- KBaSb(110) surface in F4̄3m, 8.6 Å thick film: PET-MAD-S 1.6 (machine-learned potential) γ_surf 0.41 J m⁻²
- La₇Bi₃N₂(100) surface in Cmmm, 7.7 Å thick film: DFT-HSE06 (remark: doubtful: it includes the strain energy of another functional's geometry) γ_surf 0.67 J m⁻²
- Ti₄Ru(101̄0) surface in R3̄m, 7.7 Å thick film: DFT-HSE06 (remark: doubtful: it includes the strain energy of another functional's geometry) γ_surf 2.50 J m⁻²
- Cr₂As(001) surface in P4/nmm, 12.4 Å thick film: DFT-r2SCAN γ_surf 0.97 J m⁻²
- PtPdTe₂Se₂(010) surface in Pc, 6.5 Å thick film: DFT-PBEsol γ_surf 0.36 J m⁻²
- tetragonal GeP(110) surface in I4mm, 12.5 Å thick film: BEEF-vdW (remark: doubtful: it includes the strain energy of another functional's geometry) γ_surf 0.55 J m⁻²
- LaZnPS(112̄0) surface in R3̄m, 10.8 Å thick film: DFT-HSE06 γ_surf 0.51 J m⁻²
- Sc₂BiO₂(101) surface in I4/mmm, 7.0 Å thick film: MACE-MPA-0 (machine-learned potential) γ_surf 0.60 J m⁻²
- SrPd2Al in Pmmn, (010) surface, 10.3 Å film: DFT-PBEsol γ_surf 1.22 J m⁻²
- MgCoGa₂(010) surface in P2₁/c, 10.7 Å thick film: HISS (remark: doubtful: it includes the strain energy of another functional's geometry) γ_surf 1.65 J m⁻²
- Ru₂RhAl₃(110) surface in P4/mmm, 6.3 Å thick film: WC (remark: doubtful: it includes the strain energy of another functional's geometry) γ_surf 2.56 J m⁻²
- CsAgBr₂(100) surface in P4/nmm, 10.4 Å thick film: DFT-r2SCAN γ_surf 0.18 J m⁻²
- TiCuSn₄(101) surface in P4/mcc, 4.2 Å thick film: MACE-MPA-0 (machine-learned potential) γ_surf 0.62 J m⁻²
- Sc₅Co₄Cu(110) surface in P4/mmm, 8.7 Å thick film: r²SCAN+rVV10 γ_surf 2.02 J m⁻²
- Sr₂SiO₄(100) surface in P2₁/m, 10.4 Å thick film: DFT-PBEsol γ_surf 0.67 J m⁻²
- ScAgGa(101̄0) surface in P6̄2m, 6.4 Å thick film: DFT-PBEsol γ_surf 1.57 J m⁻²
- AuRhO₂(101̄0) surface in P6₃/mmc, 5.3 Å thick film: DFT-PBEsol γ_surf 1.11 J m⁻²
- Sc₆RhAs₂(101̄0) surface in P6̄2m, 19.0 Å thick film: DFT-PBEsol γ_surf 1.07 J m⁻²
- PbHfO₃(110) surface in C2/m, 11.2 Å thick film: rev-vdW-DF2 (remark: doubtful: it includes the strain energy of another functional's geometry) γ_surf 0.80 J m⁻²
- Y6CuSe3S2 in C2/m, (010) surface, 5.9 Å film: PET-OMat-S (machine-learned potential) γ_surf 0.88 J m⁻²
- MnPt₆Zn₅(010) surface in Cmmm, 6.0 Å thick film: MACE-MPA-0 (machine-learned potential) (remark: not the ground state) γ_surf 1.40 J m⁻²
- V4Cr in R-3m, (10-11) surface, 6.9 Å film: SevenNet-0 (machine-learned potential) γ_surf 3.21 J m⁻²
- Hf₃PdNi₂Al₃(101̄0) surface in P6̄2m, 12.0 Å thick film: DFT-HSE06 (remark: doubtful: it includes the strain energy of another functional's geometry) γ_surf 2.35 J m⁻²
- Mg₂PdAl(0001) surface in P6₃/mmc, 17.2 Å thick film: DFT-r2SCAN γ_surf 0.84 J m⁻²
- wurtzite CdO in P63mc, (11-20) surface, 9.1 Å film: DFT-PBEsol γ_surf 0.85 J m⁻²; vs experimental value: CdO (Fm-3m): mean surface energy 0.5 J/m² (rough surface enthalpy from heat of dissolution of powder, heat of solution calorimetry)
- MgTiN₂(101̄0) surface in R3̄m, 6.1 Å thick film: DFT-PBEsol γ_surf 3.71 J m⁻²
- AcTlSe₂(112̄0) surface in R3̄m, 13.5 Å thick film: DFT-HSE06 γ_surf 0.55 J m⁻²
- cristobalite-type GeO₂(001) surface in P4₁2₁2, 10.8 Å thick film: DFT (LDA) (remark: doubtful: it includes the strain energy of another functional's geometry) γ_surf 1.71 J m⁻²
- BeZn4S3Te2 in R3m, (11-20) surface, 5.9 Å film: DFT-r2SCAN γ_surf 0.26 J m⁻²
- Y₂FeGa₆(111) surface in Fm3̄m, 19.8 Å thick film: DFT-PBEsol γ_surf 1.22 J m⁻²
- MnFeNiGa(110) surface in F4̄3m, 4.0 Å thick film: DFT (LDA) (remark: doubtful: it includes the strain energy of another functional's geometry) γ_surf 2.76 J m⁻²
- TiCo₂Sn(110) surface in P4/mmm, 6.5 Å thick film: DFT-PBEsol γ_surf 1.22 J m⁻²